Relaxed structures from a DFT study of one Mg atom on free-standing monolayer 1T-PtSe2 with two Se vacancies, one in each face and as close as they can be

They can include metastable forms and reference structures, such as a clean host or a free molecule. Learned potentials proposed many of the starting structures, and made any amorphous part.

A slab (Pt16Se30), relaxed in r2SCAN+rVV10:
46
Lattice="14.737 0 0 -7.3685 12.7626 0 0 0 17" pbc="T T F"
Se 0.873 2.561 7.129
Se -0.944 5.823 7.129
Se -2.803 9.042 7.13
Se 0.917 9.043 7.134
Se -4.719 12.246 7.129
Se 12.015 2.584 7.231
Se 4.628 2.677 7.184
Se 8.297 2.666 7.226
Se 2.754 5.833 7.171
Se 10.11 5.843 7.213
Se 6.452 5.86 7.227
Se 4.638 9.103 7.209
Se 8.241 9.118 7.232
Se -0.944 12.238 7.172
Se 2.831 12.235 7.209
Pt 2.711 1.57 8.407
Pt 0.89 4.731 8.445
Pt -0.941 7.971 8.44
Pt -2.831 11.177 8.446
Pt 13.873 1.473 8.501
Pt 6.418 1.588 8.526
Pt 11.982 4.746 8.499
Pt 4.579 4.772 8.526
Pt 2.762 7.985 8.474
Pt 10.097 8.011 8.5
Pt 0.924 11.17 8.474
Pt 8.209 11.282 8.5
Pt 10.173 1.581 8.554
Pt 8.283 4.787 8.559
Pt 6.451 8.027 8.555
Pt 4.631 11.186 8.593
Se 4.511 0.522 9.792
Se 8.286 0.52 9.828
Se -0.899 3.638 9.767
Se 2.702 3.653 9.791
Se -2.769 6.914 9.785
Se 0.889 6.897 9.773
Se 4.588 6.924 9.828
Se -0.955 10.092 9.773
Se 2.714 10.08 9.815
Se -4.671 10.171 9.769
Se 12.061 0.511 9.87
Se 6.425 3.715 9.866
Se 10.145 3.716 9.869
Se 8.286 6.935 9.869
Se 6.469 10.197 9.871
